{"formula": "Ti6O", "sg": "P-31m, trigonal", "case": "+2% biaxial strain parallel to (11-20), zero out-of-plane strain", "xc": "SevenNet-l3i5 (machine-learned potential)", "remark": "without LO-TO splitting", "top optical phonon [cm⁻¹]": 412}
{"formula": "TiVMoCo", "sg": "F-43m, cubic", "xc": "MACE-MPA-0 (machine-learned potential)", "remark": "without LO-TO splitting", "top optical phonon [cm⁻¹]": 215}
{"formula": "Ga2AlAs3", "sg": "I-4m2, tetragonal", "case": "1.5 GPa", "xc": "HSE06", "computed smallest direct gap [eV]": 1.908}
{"formula": "MgScCu2", "sg": "Fm-3m, cubic", "xc": "LDA", "remark": "doubtful: it includes the strain energy of another functional's geometry", "energy of formation [eV per atom]": -0.21}
{"formula": "Ba2P", "sg": "Fm-3m, cubic", "xc": "rev-vdW-DF2", "elastic constant C44 [GPa]": 6.90, "Poisson's ratio (Hill average)": 0.342, "longitudinal speed of sound in a polycrystal [km/s]": 3.213, "transverse speed of sound in a polycrystal [km/s]": 1.576, "elastic Debye temperature [K]": 158.5}
{"formula": "AlPOTeSe2", "sg": "P1, triclinic", "xc": "r²SCAN+D3(BJ)-ATM", "remark": "without LO-TO splitting", "top optical phonon [cm⁻¹]": 958}
{"formula": "Si", "sg": "P21/m", "case": "at 4 GPa", "xc": "r²SCAN0", "computed band gap [eV]": 1.54, "lab value": "Si (Fd-3m) at ambient pressure: band gap = 1.11 eV (300 K)"}
{"formula": "In4GaPAs4", "sg": "Imm2", "case": "-2.4% uniaxial strain along [010]", "xc": "PET-OMat-S (machine-learned potential)", "volume [Å³ per atom]": 27.4}
{"formula": "BaSr5Se2Te4", "sg": "C2/m, monoclinic", "xc": "r²SCAN", "mean distance from Sr to its 6 nearest neighbours [Å]": 3.299, "mean distance from Ba to its 6 nearest neighbours [Å]": 3.398}
{"formula": "CsYSTe", "sg": "R3m, rhombohedral", "xc": "PET-OMat-S (machine-learned potential)", "elastic constant C44 [GPa]": 19.43, "Poisson's ratio (Hill average)": 0.249, "longitudinal speed of sound in a polycrystal [km/s]": 3.577, "transverse speed of sound in a polycrystal [km/s]": 2.067, "elastic Debye temperature [K]": 210.1}
{"formula": "GaAlB2N4", "sg": "R3m, rhombohedral", "case": "(0001) biaxial strain, ε = -0.5%", "xc": "HLE17", "computed smallest direct gap [eV]": 3.992}
{"formula": "Cd7S4TeSe2", "sg": "Cm, monoclinic", "xc": "HSE06", "density [g/cm³]": 5.139, "mean distance to the nearest neighbour [Å]": 2.586, "lattice constant a [Å]": 30.59, "lattice constant b [Å]": 4.282, "lattice constant c [Å]": 6.044, "β of the conventional cell [°]": 101.4}
{"formula": "Li3TlI4", "sg": "Cmmm, orthorhombic", "xc": "r²SCAN+D3(BJ)", "highest zone-centre vibration of the computed cell [cm⁻¹]": 246.4}
{"formula": "MnNi7", "sg": "Fm-3m, cubic", "xc": "HSE06", "elastic constant C11 [GPa]": 207.6, "elastic constant C12 [GPa]": 137.2, "Poisson's ratio (Hill average)": 0.463, "longitudinal speed of sound in a polycrystal [km/s]": 4.552, "transverse speed of sound in a polycrystal [km/s]": 1.200, "elastic Debye temperature [K]": 181.6}
{"formula": "NiAuBi3", "sg": "P21/m, monoclinic", "case": "+4.5% shear, axes [010] and [001]", "xc": "HISS", "density of states within about 0.2 eV of the Fermi level [states/eV per atom]": 0.345, "energy relative to the unstrained cell [meV/atom]": 1.581, "shear stress [GPa]": 0.502}
{"formula": "TaV3", "sg": "Fm-3m, cubic", "xc": "r²SCAN", "density of states within about 0.2 eV of the Fermi level [states/eV per atom]": 1.679, "mean Fermi velocity [10⁵ m/s]": 3.884, "Drude plasma energy (mean over directions) [eV]": 7.600, "resistivity times mean free path, ρλ (mean over directions) [10⁻¹⁶ Ω m²]": 3.922}